Simulation summary

With rev-vdW-DF2, we obtain for CH2 on Ir(111) with 2.9 preadsorbed CH2CHCH2 per nm² (1.03 nm² cell) a smallest bond length between C of the adsorbate and Ir of the surface of 2.07 angstrom and a C–H bond length in the adsorbate of 1.10 angstrom.